Simulation summary

## ordered W0.25Mo0.75 (Cmmm, orthorhombic), ε_[010] = -4.5%, uniaxial
PET-OMAD-S (machine-learned potential) results
mean atomic volume: 15 Å^3/atom

## AgAuSn8 (C222)
DFT-PBEsol results
density of states within about 0.2 eV of the Fermi energy: 0.463 states/eV per atom